At the r²SCAN level, CaSnV2O8 (calcium tin vanadium oxide) [C2/m] (at 600 kelvin) shows a phonon thermal conductivity of 2.5 W/m·K, an isotopically pure lattice thermal conductivity of 2.5 W/m·K, a phonon thermal conductivity κph in grains of size 100 nm of 2.2 W/m·K, a lattice thermal diffusivity αL of 0.95 mm²/s, a CV per unit volume of 2.65 MJ/(m³ K) and a heat-capacity-weighted anharmonic phonon linewidth as a percentage of frequency of 4.8. At the r²SCAN+rVV10 level, beta-PbO [Pbcm] (at 300 K) shows a κ_lat (a axis) of 1.4 W/m·K, a b-axis lattice thermal conductivity of 3.4 W/m·K and a lattice thermal conductivity along the c axis of 7.2 W/m·K. Experiment gives PbO (phase not stated) a thermal conductivity of 2.77 W/(m K) (ceramic, 311 K, bulk density 7.98 g/cm3, not fully dense) and a thermal conductivity of 2.9 W/(m K) (polycrystal, 311 K). At the r²SCAN level, Sr3IrO6 (strontium iridium oxide) [R-3] (at 600 kelvin) shows a phonon thermal conductivity of 2.9 W/m·K, an isotopically pure lattice thermal conductivity of 2.9 W/m·K, a phonon thermal conductivity κph in grains of size 100 nm of 2.1 W/m·K, a lattice thermal diffusivity αL of 1.2 mm²/s, a CV per unit volume of 2.46 MJ/(m³ K) and a heat-capacity-weighted anharmonic phonon linewidth as a percentage of frequency of 4.3. At the r²SCAN level, double perovskite calcium orthotellurate (at 300 kelvin) shows a κ_lat (a axis) of 3.2 W/m·K, a b-axis lattice thermal conductivity of 3.4 W/m·K and a lattice thermal conductivity along the c axis of 3.2 W/m·K.